Calculated properties

CH3OH(ads) on I-precovered Mo(321) with an I areal density of 5.4 × 10^14 cm⁻², surface cell area 1.11 nm²
functional: optB88-vdW//rev-vdW-DF2
remark: the same calculation in rev-vdW-DF2 missed its lab check on clean surfaces
adsorption energy E_ads (negative = bound): -0.48 eV
change in adsorption energy relative to the clean surface (positive = weaker binding): 0.57 eV

N2H4 adsorbed on Ru(0001) precovered with 2.9 CH2CHCH2 per nm², 1.02 nm² cell
functional: RPBE//rev-vdW-DF2
remark: the same calculation in rev-vdW-DF2 missed its lab check on clean surfaces
adsorption energy E_ads (negative = bound): 0.00 eV
change in adsorption energy relative to the clean surface (positive = weaker binding): 0.79 eV